orthorhombic Al<sub>3</sub>P<sub>2</sub>As(010) surface (space group Imm2), 17.6 Å film
functional: GGA-PBE
surface energy γ: 0.89 J m-2